Simulation summary

wurtzite GaN (space group P63mc), Rh on Ga's site, charge -1, spin 3/2, about C3v symmetry, nucleus: Rh with 4 N at 2.13 Å, part of the defect and with the most spin
functional: r²SCAN on HSE06 geometries
remark: transition-metal guests' couplings missed their lab check; the orbital term is left out, and may be large
¹⁰³Rh isotropic hyperfine coupling constant A_iso: 51.6 MHz
anisotropic ¹⁰³Rh hyperfine constant b (A∥ = a + 2b): 0.09 MHz

alpha-Al2O3 (space group R-3c), interstitial Rh, charge +1, spin 1, about S6 symmetry, nucleus: Rh with 6 O at 2.15 Å and 2 Al at 2.24 Å, part of the defect and with the most spin
functional: DD-PBE0 on HSE06 geometries
remark: transition-metal guests' couplings missed their lab check; the orbital term is left out, and may be large
¹⁰³Rh isotropic hyperfine coupling constant A_iso: 80.1 MHz
anisotropic ¹⁰³Rh hyperfine constant b (A∥ = a + 2b): 3.11 MHz

zinc blende SiC, substitutional Rh on the Si site (Rh_Si), 3C polytype, charge -1, spin 1, about Cs symmetry, nucleus: Rh with 4 C at 2.02 Å, part of the defect and with the most spin
functional: PBEsol on HSE06 geometries
remark: transition-metal guests' couplings missed their lab check; the ground state is unsure; the orbital term is left out, and may be large
¹⁰³Rh isotropic hyperfine coupling constant A_iso: 2.84 MHz
anisotropic ¹⁰³Rh hyperfine constant b (A∥ = a + 2b): 2.00 MHz

monoclinic HfO2, substitutional Rh on the Hf site (Rh_Hf), charge 0, spin 1/2, about C1 symmetry, nucleus: Rh with 6 O at 1.91 to 2.17 Å, part of the defect and with the most spin
functional: PBEsol on HSE06 geometries
remark: transition-metal guests' couplings missed their lab check; the orbital term is left out, and may be large
¹⁰³Rh isotropic hyperfine coupling constant A_iso: 20.8 MHz
anisotropic ¹⁰³Rh hyperfine constant b (A∥ = a + 2b): 19.3 MHz